Calculated properties

| Formula | Symmetry | Functional | Result |
|---|---|---|---|
| GaMnV | P63/mmc | r²SCAN | interband part of Im ε(ω) at a photon energy of 0.5 eV 23; interband part of Im ε(ω) at a photon energy of 0.75 eV 15; interband part of Im ε(ω) at a photon energy of 1 eV 17; interband part of Im ε(ω) at a photon energy of 1.25 eV 22; interband part of Im ε(ω) at a photon energy of 1.5 eV 21; interband part of Im ε(ω) at a photon energy of 2 eV 22 |
| Al5Ge | Cmmm | r²SCAN | interband part of Im ε(ω) at a photon energy of 3 eV 7.4; interband part of Im ε(ω) at a photon energy of 5 eV 1.5 |
| Pd5ZnS | P4/mmm | r²SCAN | interband part of Im ε(ω) at a photon energy of 0.5 eV 20; interband part of Im ε(ω) at a photon energy of 0.75 eV 34; interband part of Im ε(ω) at a photon energy of 1 eV 63; interband part of Im ε(ω) at a photon energy of 1.25 eV 54; interband part of Im ε(ω) at a photon energy of 1.5 eV 45; interband part of Im ε(ω) at a photon energy of 2 eV 21 |
| In3MoZr4 | P4/mmm | r²SCAN | interband part of Im ε(ω) at a photon energy of 0.5 eV 35; interband part of Im ε(ω) at a photon energy of 0.75 eV 34; interband part of Im ε(ω) at a photon energy of 1 eV 42; interband part of Im ε(ω) at a photon energy of 1.25 eV 36; interband part of Im ε(ω) at a photon energy of 1.5 eV 26; interband part of Im ε(ω) at a photon energy of 2 eV 24 |
| Ba3CaMg4 | P4/mmm | r²SCAN | interband part of Im ε(ω) at a photon energy of 3 eV 6.4; interband part of Im ε(ω) at a photon energy of 5 eV 2.1 |
| CaRh2Ge2 | I4/mmm | r²SCAN | interband part of Im ε(ω) at a photon energy of 3 eV 11; interband part of Im ε(ω) at a photon energy of 5 eV 5.9 |
| Ag2MgSc3 | P4/mmm | r²SCAN | interband part of Im ε(ω) at a photon energy of 3 eV 6.9; interband part of Im ε(ω) at a photon energy of 5 eV 5.9 |
| CaIr2NbZr | I-4m2 | r²SCAN | interband part of Im ε(ω) at a photon energy of 0.5 eV 46; interband part of Im ε(ω) at a photon energy of 0.75 eV 35; interband part of Im ε(ω) at a photon energy of 1 eV 30; interband part of Im ε(ω) at a photon energy of 1.25 eV 17; interband part of Im ε(ω) at a photon energy of 1.5 eV 14; interband part of Im ε(ω) at a photon energy of 2 eV 11 |
| SrAg5Ge2 | Immm | r²SCAN | interband part of Im ε(ω) at a photon energy of 3 eV 8.5; interband part of Im ε(ω) at a photon energy of 5 eV 5.8 |
| CuPt3Sc4 | Pm | r²SCAN | interband part of Im ε(ω) at a photon energy of 0.5 eV 67; interband part of Im ε(ω) at a photon energy of 0.75 eV 56; interband part of Im ε(ω) at a photon energy of 1 eV 38; interband part of Im ε(ω) at a photon energy of 1.25 eV 23; interband part of Im ε(ω) at a photon energy of 1.5 eV 15; interband part of Im ε(ω) at a photon energy of 2 eV 15 |
| Ba2AuBi2 | C2/m | r²SCAN+rVV10 | interband part of Im ε(ω) at a photon energy of 0.5 eV 6.8; interband part of Im ε(ω) at a photon energy of 0.75 eV 6.0; interband part of Im ε(ω) at a photon energy of 1 eV 9.7; interband part of Im ε(ω) at a photon energy of 1.25 eV 12; interband part of Im ε(ω) at a photon energy of 1.5 eV 13; interband part of Im ε(ω) at a photon energy of 2 eV 16 |
| Hf5Sn3N | P63/mcm | r²SCAN | interband part of Im ε(ω) at a photon energy of 3 eV 16; interband part of Im ε(ω) at a photon energy of 5 eV 11 |